Computed values

WMoSTeSe2 (space group Cm) by HSE06+D3 → energy of mixing from WMoSSe3 and WMoSTe3 in the Pm structure 2.058 meV/atom